First-principles data

Y2RuCu (Fm-3m, #225), Ru-99 Mossbauer data
functional: DFT (r2SCAN)
Ru isomer shift δ (vs. Ru metal): 0.12 mm/s
Ru quadrupole coupling constant: 0.00 mm/s

RuI2Cl (Amm2, #38), Ru-99 Mossbauer data
functional: r²SCAN+rVV10
Ru isomer shift δ (vs. Ru metal): -0.68 mm/s
Ru quadrupole coupling constant: 1.18 mm/s
ruthenium electric field gradient (Vzz): 15.3 ×10²¹ V/m²
EFG asymmetry (Ru): 0.07

Nb2RuIr5 (Pbam), 99Ru Mössbauer spectrum
functional: DFT (r2SCAN)
Ru isomer shift δ (vs. Ru metal): -0.11 mm/s
Ru quadrupole coupling constant: -0.15 mm/s
ruthenium electric field gradient (Vzz): -1.89 ×10²¹ V/m²
EFG asymmetry (Ru): 0.05

Ba3DyRu2O9 (P63/mmc), 99Ru Mössbauer spectrum
functional: DFT (r2SCAN)
Ru isomer shift δ (vs. Ru metal): -0.06 mm/s
Ru quadrupole coupling constant: -0.74 mm/s
ruthenium electric field gradient (Vzz): -9.58 ×10²¹ V/m²
EFG asymmetry (Ru): 0.00